{"formula": "YAuZn4 (11-20)", "sg": "#191", "case": "film 8.8 angstroms in thickness", "xc": "r2SCAN+rVV10", "remark": "doubtful: it includes the strain energy of another functional's geometry", "surface energy γ [J/m2]": 1.4}
{"formula": "YScN2", "sg": "P4/mmm", "case": "(110) surface, 4.7 Å film", "xc": "PBE", "remark": "doubtful: it includes the strain energy of another functional's geometry", "surface energy γ [J/m2]": 0.9}